DFT results

- RbNaBr2 [P4/mmm]: PBE+D4 (remark: doubtful: the cell and its end members may not have kept one structure) NaBr–RbBr mixing energy (Fm3̄m endmembers as reference) 86.34 meV per atom